| Compound | Space group | Functional | Remark | Result |
|---|---|---|---|---|
| Fr2NaMoF6 | Fm-3m | hybrid DFT (HSE06) | - | calculated least direct gap 4.64 eV |
| Li4ErTm3Te8 | R-3m | hybrid DFT (HSE06) | 4f levels left out | calculated band gap with spin-orbit coupling 1.30 eV |
| ZnGa5Bi | P4/mmm | DFT (r2SCAN) | - | field gradient Vzz (Bi) 17.9 ×10²¹ V/m²; field gradient's asymmetry (Bi) 0.00; quadrupole coupling size (Bi) 183 MHz; highest NQR line (Bi) 30.5 MHz |
| Rb2LiRuF6 | Fm-3m | DFT (r2SCAN) | - | electron density of states mass 35 m_e; effective density of conduction states at 300 K 5.2e+21 per cm³; distance to the next conduction band of its spin 1.42 eV; hole mass 12 m_e; hole density of states mass 11 m_e; effective density of valence states at 300 K 8.6e+20 per cm³ |
| Ba7Se5S | Cmcm | r²SCAN+rVV10 | - | field gradient Vzz (S) 1.78 ×10²¹ V/m²; field gradient's asymmetry (S) 0.30; quadrupole coupling size (S) 2.98 MHz; highest NQR line (S) 1.51 MHz |
| AmTiSbO6 | P312 | DFT (r2SCAN) | - | net moment 0.67 μB/atom |
| Ba8AgAu5 | I-4 | DFT (r2SCAN) | - | plasma frequency 2.07 eV; rms Fermi velocity 2.49 ×10⁵ m/s; resistivity times mean free path 31.0 ×10⁻¹⁶ Ω m²; lowest plasma frequency 2.06 eV; highest plasma frequency 2.08 eV; resistivity times mean free path along best axis 31.0 ×10⁻¹⁶ Ω m² |
| C8H8Cl2CoN4S2 | C2/c | r²SCAN+rVV10 | - | electron mass (at 9° from c) 2.4 m_e; electron mass (along b) 4.7 m_e; electron mass (at 9° from the normal to the bc plane) 9.8 m_e |
| LaMnFeGe2 | I-4m2 | DFT (r2SCAN) | - | quadrupole coupling size (Mn) 8.71 MHz; highest NQR line (Mn) 2.48 MHz; field gradient Vzz (Fe) -2.63 ×10²¹ V/m²; field gradient's asymmetry (Fe) 0.17; field gradient Vzz (Ge) 10.5 ×10²¹ V/m²; field gradient's asymmetry (Ge) 0.23 |
| C28H20Cl8N4O10 | P-1 | r²SCAN+rVV10 | - | volume 11.6 Å³/atom |
| Fr2La6N2Te7 | C2/m | r²SCAN+rVV10 | - | calculated band gap 1.62 eV |
| Pd2Ag8Au | C2/m | DFT (r2SCAN) | - | interband ε2 (0.5 eV) 55; interband ε2 (0.75 eV) 17; interband ε2 (1 eV) 8.6; interband ε2 (1.25 eV) 6.6; interband ε2 (1.5 eV) 8.2; interband ε2 (2 eV) 8.4 |